First-principles data

Formula & Symmetry & Theory & Computed minimum direct band gap with spin-orbit coupling [eV] & lab value \\
\hline
Ba$_{4}$TiSb$_{4}$ & #137 & r2SCAN+rVV10 & 0.71 & - \\
RaTi(BO3)2 & R-3m & DFT (r2SCAN) & 2.57 & - \\
TlSeS2 & P1 & r2SCAN+rVV10 & 1.23 & - \\
YAuGeS3 & Cmcm & DFT (r2SCAN) & 1.05 & - \\
rubidium aluminum tungstate (RbAlW$_{2}$O$_{8}$) & #164 & DFT (r2SCAN) & 5.17 & - \\
Tl$_{3}$Bi$_{2}$SbTe$_{6}$ & #12 & r2SCAN+rVV10 & 0.24 & - \\
BaYIO6 & P312 & DFT (r2SCAN) & 3.03 & - \\
Cs$_{2}$AgSb & #63 & r2SCAN+rVV10 & 1.41 & - \\
LiZrSbS$_{4}$ & #74 & DFT (r2SCAN) & 0.66 & - \\
Rb$_{2}$CdHf$_{3}$O$_{8}$ & #160 & DFT (r2SCAN) & 4.16 & - \\
gallium tantalate (GaTaO$_{4}$) & #30 & DFT (r2SCAN) & 4.08 & - \\
HfZr$_{3}$Se$_{8}$ & #166 & r2SCAN+rVV10 & 0.39 & - \\
RbHIF$_{7}$ & #2 & DFT (r2SCAN) & 5.08 & - \\
Sr$_{3}$Ce$_{2}$HfN$_{6}$ & #12 & DFT (r2SCAN) & 1.24 & - \\
PbBeSi2O6 & C2/c & DFT (r2SCAN) & 3.74 & - \\
Rb$_{6}$AlSb$_{3}$ & #11 & r2SCAN+rVV10 & 0.80 & - \\
alpha-LiUO2(AsO4) & P-1 & DFT (r2SCAN) & 2.40 & - \\
Rb$_{2}$Pb$_{4}$O$_{7}$ & #2 & DFT (r2SCAN) & 1.48 & - \\
C20H20I2N8 & P-1 & r2SCAN+rVV10 & 2.73 & - \\
BaAcSbTe & #160 & r2SCAN+rVV10 & 0.90 & - \\
C17H16HgO2S2 & P21 & r2SCAN+rVV10 & 2.29 & - \\
SrPbSn$_{2}$Br$_{8}$ & #10 & r2SCAN+rVV10 & 2.38 & - \\
Mg3Sc2UN6 & C2/m & DFT (r2SCAN) & 1.40 & - \\
AuCl3 & P21/c & r2SCAN+rVV10 & 1.48 & - \\
Ba$_{4}$N$_{2}$ICl & #166 & r2SCAN+rVV10 & 1.20 & - \\
LiPb$_{2}$InO$_{6}$ & #146 & DFT (r2SCAN) & 1.00 & - \\
Na2AcAlH8 & P2/m & DFT (r2SCAN) & 1.89 & - \\
LaIrF$_{6}$ & #225 & DFT (r2SCAN) & 2.56 & - \\
Tl$_{2}$TiBr$_{5}$Cl & #107 & r2SCAN+rVV10 & 1.53 & - \\
Rb$_{5}$AuO$_{2}$Te & #123 & r2SCAN+rVV10 & 1.27 & - \\
CdIn2Te4 & I-42m & r2SCAN+rVV10 & 0.76 & CdIn2Te4 (I-4): smallest direct gap 1.25 eV \\
BaWN$_{3}$ & #1 & DFT (r2SCAN) & 1.51 & - \\